Computed values

Crystal  System  Functional  Remark  Result
adsorption system of Co(CO)3(NO) on hydroxylated HfO2(-111) (monoclinic phase), 2.3 terminal and 2.3 bridging OH nm^-2  molecular adsorbate, areal density 0.76 nm⁻²  r2SCAN+rVV10  a bond of the surface opens  substrate deformation energy E_def,sub 2.11 eV; adsorbate deformation energy 1.70 eV; ΔE_int of the deformed adsorbate and slab -4.84 eV; adsorption energy contribution from nonlocal vdW correlation -0.59 eV
reaction RhCl(CO)2(g) + 4/3 Al(CH3)3(g) → RhAl(s) + 1/3 AlCl3(g) + 2 CO(g) + 4 CH3(g)  -  ωB97M(2) with measured sublimation enthalpies and rev-vdW-DF2's formation energy of the solid  the same calculation in ωB97M-V missed its lab check  enthalpy of reaction at 298 K 3.60 eV
hydroxylated α-cristobalite SiO2(101) (single silanols, 4.9 OH/nm²)  surface O atom (bonded to Si, and to Hf of the adsorbate; 0.3 Å below the adsorbate-free surface's top heavy atom) beside the adsorbed product of the step O-HfCl3* + N2H4 → O-HfCl2(NHNH2)* + HCl (earlier: HfCl4 binds at O-H and loses Cl as HCl), surface coverage 0.61 nm⁻²  HSE06 ΔSCF on r2SCAN+rVV10 geometries  its lab check passed, but had no case like this; the product may have lower forms  O 1s core-level binding energy (CLBE, from the surface's pre-adsorption vacuum level, aligned to one measured peak) 536.93 eV; O 1s chemical shift referenced to the substrate's own O 1s line -1.02 eV
amorphous InGaZnO4 of low density (5.24 g/cm³)  O atom (bonded to 1 In, 1 Ga and 1 Zn; 2.98 Å from the defect) at an O vacancy holding one H (charge -1; as H on metal; the missing O was bonded to 2 In, 1 Ga and 1 Zn; nearest metals Zn at 1.8 Å, Ga at 1.9 Å, In at 2.0 Å, In at 2.6 Å and In at 3.8 Å)  HSE06 on r2SCAN geometries  such values missed their lab check; a learned potential made the glass; it may ionize in a larger cell; metals trap two of the electrons, and in HSE06 such forms are almost never as stable as charge +1  ¹⁷O quadrupolar coupling constant C_Q 5.02 MHz
the reaction cyclo[CH2CH2CHCHCH]* → CpH* + H* on Ru(0001)  -  harmonic transition-state theory on rev-vdW-DF2  this method missed its lab check on barriers  lg(k_fwd/s⁻¹) at 200 °C 10.8; lg(k_fwd/s⁻¹) at 300 °C 11.3; lg(k_fwd/s⁻¹) at 400 °C 11.6; log10 of the backward rate constant in site⁻¹ s⁻¹ at 300 °C and unit coverages 5.9
tetragonal (P42/nmc) ZrO2 with Sr on 3.12% of the cation sites and compensating vacancies on 1.56% of the O sites  clamped to the polar phase's (111) plane at -3% biaxial strain, in its own lowest orientation, one quasi-random Zr31SrO63 cell  r2SCAN+rVV10  the tetragonal cell is distorted, and is tetragonal only on average  effective coordination number of strontium 6.8; mean bond length at Sr sites 2.447 angstrom; effective coordination number of zirconium 6.4; mean bond length at Zr sites 2.134 angstrom; effective coordination number of oxygen 3.2; mean bond length at O sites 2.139 angstrom
clean (110) facet of Mo  reaction HfCp(NMe2)3 → C11H22HfN3* + H* (by C-H scission; HfCp(NMe2)3 = (cyclopentadienyl)tris(dimethylamido)hafnium), lateral cell area: 1.12 nm²  r2SCAN+rVV10  this method missed its lab check on barriers; crowded by its periodic images  reaction barrier from the adsorbed state 0.43 eV; TS energy relative to separated reactants -2.88 eV
oxygen vacancy in 5:1:3 amorphous In-Ga-Zn oxide (In:Ga:Zn cation ratio)  realization no. 4 of the 168-atom cell  r²SCAN  a learned potential made the glass; not checked against measurements; corrected for the glass's own relaxation  long-range diffusion barrier relative to the most stable site, q = +2 1.66 eV